Simulation summary

We ran PET-MAD-S 1.6+D3(BJ) (machine-learned potential) on La2S2HF (space group P-6m2) (remark: without LO-TO splitting) and found that its highest phonon wavenumber at q = 0 (without LO–TO splitting) is 967 cm^-1.
When NaCl3 (space group R-3m) (uniaxial [1-100] strain of +0.5%) is calculated with HSE06, the average electron effective mass is 0.74 m_e.
When GaVO4 (space group Pnc2) is calculated with MGGAC (remark: doubtful), the direction-averaged hole mass mh (harmonic mean) is 2.501 m_e.
We ran rVV10 on C8H32B6CrO2 (space group P21/c) (under 4.5 GPa) (remark: not the ground state; doubtful: a reported test of magnetic order or of stability may not show what is said of it) and found that its magnetization M is 0.04 μ_B/atom.
We ran LAK on Mo2NiCuAl6 (space group Amm2) and found that its electronic DOS in a window of about ±0.2 eV centered on the Fermi energy is 0.378 states/eV per atom.
When Pb2AlBiO6 (space group I4/m) is calculated with MS2, the direction-averaged hole mass mh (harmonic mean) is 0.796 m_e.
When CaLa2SnO6 (space group R-3) is calculated with HSE06, the computed minimum direct energy gap is 6.141 eV and the direction-averaged hole mass mh (harmonic mean) is 1.240 m_e.
We ran rVV10 on Ge2H8N2 (space group P21/c) (remark: doubtful) and found that its direction-averaged hole mass mh (harmonic mean) is 3.002 m_e.